willemite-II Si$_3$N$_4$, C substituting for N, with 6.25% carbon
functional: revPBE
calculated largest gap near E$_F$: 2.316 eV
calculated energy gap between occupied and unoccupied states: 0.953 eV
expt.: undoped Si3N4 (amorphous): band gap 5.0 eV (298 K)